First-principles data

## rhombohedral V2Ti2CN3 (space group R-3m), substitutional P impurity at the N site (next to 6 V), 1 out of 12
DFT (r2SCAN) results
electronic DOS in a window of about ±0.4 eV centered on the Fermi energy: 0.379 states/eV per atom
electron spin polarization in an energy window around E_F: 7.40 %
net spin magnetization integrated over the cell: 3.18 μB
largest single-site spin moment (m_max): 1.480 μB